Simulation summary

At the transition-state theory on rev-vdW-DF2//r2SCAN+rVV10 level, the reaction N-H* + BuCCH → N-(BuCCH·H)* (BuCCH = 1-hexyne) on amorphous Si3N4, surface groups: 4.3 NH2/nm² + 4.3 NH/nm² (1.16 nm² supercell, gas pressure 10 Pa) (remark: this method missed its lab check on sticking probabilities; its edge-sharing tetrahedra may be unusually reactive; one patch of a glass that a learned potential made; the slab has a lower form; with estimated vibrations) shows a log10 of the net rate per site in s⁻¹ at 150 °C, ignoring competing reactions of -13.7, a log10 of the net rate per site in s⁻¹ at 250 °C, ignoring competing reactions of -11.4, a log10 of the net rate per site in s⁻¹ at 350 °C, ignoring competing reactions of -9.8 and a log10 of the net rate per site in s⁻¹ at 450 °C, ignoring competing reactions of -8.6.
At the transition-state theory on optB88-vdW//r2SCAN+rVV10 level, the reaction O-H* + HfCl4 → O-HfCl3* + HCl at a full inhibitor layer of butanoic acid (bound by nPrCOOH + OH* → C4H7O2* + H2O; 3.4 per nm²), less one molecule per cell, on a-SiO2 (4.1 OH/nm²) (1.45 nm² supercell, gas pressure 10 Pa) (remark: not checked against measurements; an unconfirmed saddle; one patch of a glass that a learned potential made; the separated products may be too high; the slab has a lower form; with estimated vibrations) shows a log10 of the net rate per site in s⁻¹ at 150 °C, ignoring competing reactions of 2.5, a log10 of the net rate per site in s⁻¹ at 250 °C, ignoring competing reactions of 4.1 and a log10 of the net rate per site in s⁻¹ at 350 °C, ignoring competing reactions of 4.1.
According to transition-state theory on r2SCAN+rVV10, the reaction FC6H4NH2 → C6H5FN* + H* (by N-H scission) on W (110), bare (1.13 nm² supercell, gas pressure 10 Pa) (remark: this method missed its lab check on sticking probabilities; assumes that the H is carried off) has a log10 of the net rate per site in s⁻¹ at 150 °C, ignoring competing reactions of 4.2, a log10 of the net rate per site in s⁻¹ at 250 °C, ignoring competing reactions of 4.3, a log10 of the net rate per site in s⁻¹ at 350 °C, ignoring competing reactions of 4.3 and a log10 of the net rate per site in s⁻¹ at 450 °C, ignoring competing reactions of 4.3.
According to transition-state theory on rev-vdW-DF2//r2SCAN+rVV10, the reaction C2H3O2* + H2O → AcOH + OH* at a full inhibitor layer of acetic acid (bound by AcOH + OH* → C2H3O2* + H2O; 5.4 per nm²) on amorphous Al2O3 with 7.2 OH per nm² (1.11 nm² cell, gas at 10 Pa) (remark: r2SCAN+rVV10 missed its lab check on layers' densities and losses; a higher saddle may lie on the way; one patch of a glass that a learned potential made; the loss may only thin the layer; the slab has a lower form; the top comes before the co-reactant splits; with estimated vibrations) has a log10 of the net rate per site in s⁻¹ at 150 °C, ignoring competing reactions of -5.9, a log10 of the net rate per site in s⁻¹ at 250 °C, ignoring competing reactions of -4.6, a log10 of the net rate per site in s⁻¹ at 350 °C, ignoring competing reactions of -3.8 and a log10 of the net rate per site in s⁻¹ at 450 °C, ignoring competing reactions of -3.2.